Calculated properties

[vdW-DF-cx] Fe3Zn in Fm-3m: formation energy = 0.02 eV/atom
[RPA@PBEsol] CsCl-type cobalt monosilicide, spins ferromagnetic (remark: doubtful: it includes the strain energy of another functional's geometry): formation energy = -0.23 eV/atom [expt.: CoSi (FeSi type, P213): formation enthalpy -24 kcal/mol]
[revTPSS] HFeOSe in Pm (remark: doubtful: it includes the strain energy of another functional's geometry): formation energy = -0.47 eV/atom
[HSE06] Ge2Bi2Se5 in Cm, no. 8: formation energy = -0.26 eV/atom
[GGA-PBEsol] Ba4CuAgIn2O8 in I4/mmm: formation energy = -1.66 eV/atom
[r²SCAN] BaAg2ZnSb in Imm2: formation energy = -0.39 eV/atom
[HSE06] CuGaSnSe4 in I-4, no. 82: formation energy = -0.53 eV/atom
[PET-OMat-S (machine-learned potential)] Y2Nb3VGe4 in C222: formation energy = -0.58 eV/atom
[HSE06] CsMg3ZnBiAs2 in Pmm2, no. 25: formation energy = -0.55 eV/atom
[BLYP] In6MoO12 in R-3 (remark: doubtful: it includes the strain energy of another functional's geometry): formation energy = -1.64 eV/atom
[RPA@PBEsol] Ti2Ru in P-3m1, no. 164 (remark: doubtful: it includes the strain energy of another functional's geometry): formation energy = -0.45 eV/atom
[BEEF-vdW] TbPtAs in F-43m, no. 216: formation energy = -1.03 eV/atom
[GGA-PBEsol] Li7Ag2 in P-31m, no. 162: formation energy = -0.09 eV/atom
[PET-OMat-S (machine-learned potential)] Sc2MnRuCo4C2 in I4/mmm, no. 139: formation energy = -0.29 eV/atom
[r²SCAN] ZrFe2Sn in Fm-3m, no. 225 (remark: doubtful: a missing or small moment may come from starting with too little spin, or none): formation energy = -0.04 eV/atom
[r²SCAN] K2CdCl4 in C2/m, no. 12: formation energy = -1.86 eV/atom